Calculated properties

crystal & space group & theory & electrons per atom (filled shells, Sn 5s) & band centre from the valence band top (filled shells, Sn 5s) [eV] & electrons per atom (filled shells, Sn 5p) & band centre from the valence band top (filled shells, Sn 5p) [eV] & electrons per atom (filled shells, V 3d) & band centre from the valence band top (filled shells, V 3d) [eV] \\
\hline
strontium tin vanadium oxide SrSnVO₅ & C2/c, monoclinic & r2SCAN+U & 0.6 & -8.35 & 0.9 & -5.88 & 3.0 & -4.09 \\